Q: What does r2SCAN give for a thin (001)-oriented layer of ZrTiSi (~7 Å thick, indexed on the ordered crystal's axes, outermost Zr replaced by Hf)?
A: The DOS within ~0.2 eV of E_F is 0.911 states/eV per atom.

Q: What does BLYP give for the tetragonal Nb₄O₅(001) surface in #137 (4.8 Å thick film)?
A: The DOS within ~0.2 eV of E_F is 0.576 states/eV per atom.

Q: What does r2SCAN give for the orthorhombic CoPt₃Cu₂(110) surface in #25 (4.3 Å thick film)?
A: The DOS within ~0.2 eV of E_F is 0.807 states/eV per atom and the maximum spin magnetic moment on a single atom is 2.262 Bohr magnetons.

Task: estimate the r2SCAN result for the trigonal RuCo₂Ag(11-20) surface in #156 (7.9 Å thick film).
Answer: DOS within ~0.2 eV of E_F 0.759 states/eV per atom, spin polarization ratio near the Fermi energy -37.04 % and maximum spin magnetic moment on a single atom 2.133 Bohr magnetons

Task: estimate the MGGAC result for the orthorhombic ZrTa₂C(100) surface in #65 (9.6 Å thick film).
Answer: DOS within ~0.2 eV of E_F 0.564 states/eV per atom

Task: estimate the PBEsol result for the tetragonal ordered YTe₀.₅Se₀.₅(110) surface in #99 (8.7 Å thick film).
Answer: DOS within ~0.2 eV of E_F 0.467 states/eV per atom

Task: estimate the HSE06 result for the tetragonal LuFe₂Si₂(100) surface in #139 (3.9 Å thick film).
Answer: DOS within ~0.2 eV of E_F 0.215 states/eV per atom, spin polarization ratio near the Fermi energy 61.63 % and maximum spin magnetic moment on a single atom 2.627 Bohr magnetons

Q: What does PBEsol give for the tetragonal Mg₃Sc₄Hf(110) surface in #123 (9.1 Å thick film)?
A: The DOS within ~0.2 eV of E_F is 1.410 states/eV per atom.

Task: estimate the HSE06 result for Heusler ScCu2Ga in Fm-3m.
Answer: DOS within ~0.2 eV of E_F 0.249 states/eV per atom and mean carrier speed at the Fermi energy 7.668 10⁵ m/s

Q: What does BEEF-vdW give for the tetragonal BaAgSn(100) surface in #129 (4.9 Å thick film) (remark: doubtful)?
A: The DOS within ~0.2 eV of E_F is 0.609 states/eV per atom.

Q: What does PBEsol give for the cubic Ti₂CoCu(110) surface in #225 (6.3 Å thick film)?
A: The DOS within ~0.2 eV of E_F is 1.089 states/eV per atom.

Task: estimate the rVV10 result for an atomically thin sheet of monoclinic ZrV₂Te₆ in #12 (N = 2 layers) (remark: doubtful: the cells may differ in a second way, such as a distortion that only some of them made, so their differences needn't come from the stated change).
Answer: DOS within ~0.2 eV of E_F 0.588 states/eV per atom, spin polarization ratio near the Fermi energy 64.63 % and maximum spin magnetic moment on a single atom 1.469 Bohr magnetons